Calculated properties

Sc$_{3}$Ru$_{2}$IrAl$_{3}$ (P-62m), neutral Ru vacancy, relative to the pure elements, supercell of 27 atoms / r2SCAN meta-GGA / formation energy 1.16 eV
VIr$_{3}$ (Pm-3m), (311) surface plane, slab thickness = 3.4 Å / DFT (PBEsol) / E$_{vac}$ − E$_{F}$ 4.82 eV
InGaCrAlO$_{6}$ (R3) / r2SCAN meta-GGA / ΔE$_{f}$ -2.36 eV per atom
InGaAlAs$_{3}$ (C2), neutral Ga-on-As antisite (next to 2 Al, 1 Ga and 1 In), 36-atom simulation cell / PBEsol+D3(BJ) (remark: doubtful: the moment doesn't fit the electron count, so bands are partly filled on this k-mesh) / net μ$_{spin}$ per cell 0.667 Bohr magnetons / largest on-site spin moment 0.070 Bohr magnetons
CaAu$_{2}$GaAl (I-4m2), (100) surface plane, slab thickness = 8.3 Å / r2SCAN+SOC / density of states within about 0.2 eV of the Fermi energy 0.549 states/eV per atom
Nb$_{5}$Cr$_{4}$Al (P4/mmm), (101) surface plane, slab thickness = 12.2 Å / HSE06 hybrid DFT (remark: doubtful: it includes the strain energy of another functional's geometry) / surface energy per unit area 1.37 J/m2
Pd2AsSe (P21/c) / DFT (PBEsol) / mean atomic volume 17.6 Å³ per atom
CaMg$_{5}$Sn$_{6}$, film with its surfaces parallel to the (010) planes, ~14 Å thick ({110} of the parent tetragonal lattice), outermost Mg replaced by Li / WC (remark: doubtful) / density of states within about 0.2 eV of the Fermi energy 0.349 states/eV per atom
Mg$_{4}$HfAg$_{5}$ (P4/mmm) / r2SCAN meta-GGA / mean atomic volume 18.3 Å³ per atom
U$_{2}$SbN$_{2}$ (P-3m1), (11-20) surface plane, slab thickness = 5.7 Å / MACE-MPA-0 (machine-learned potential) / surface energy per unit area 1.08 J/m2
Mn$_{3}$PtS$_{8}$ (R-3m), neutral Pt-on-S antisite (next to 3 Mn), 24-atom simulation cell / TASK / net μ$_{spin}$ per cell 18 Bohr magnetons / largest on-site spin moment 3.603 Bohr magnetons
Hf6VAs2 (P-62m), (10-10) surface, 6.4 Å film / HSE06 hybrid DFT / E$_{vac}$ − E$_{F}$ 3.64 eV